rhombohedral Cu₃ZnGe (space group R3̄m)
functional: r²SCAN
ωp: 4.48 eV
root mean square (RMS) electron velocity on the Fermi surface: 6.47 ×10⁵ m/s
ρ0λ product: 17.4 ×10⁻¹⁶ Ω m²
minimum plasma energy ħω_p: 4.23 eV
largest principal value of ωp: 4.60 eV
figure of merit ρλ along the optimal transport axis: 16.4 ×10⁻¹⁶ Ω m²

triclinic Cu₂MnTi₃(PO₄)₆ (space group P1)
functional: r2SCAN+U
formation energy: -2.50 eV atom⁻¹

Cs2LiGaAs2 (space group Ibam)
functional: r2SCAN+rVV10
hole effective mass along a: 0.48 m₀
hole mass parallel to the c-axis: 1.1 m₀
m*h,b: 7.6 m₀

monoclinic Sr₂CuAu₆Al (space group C2/m)
functional: r²SCAN
resistivity–mean free path product along the worst axis: 27.9 ×10⁻¹⁶ Ω m²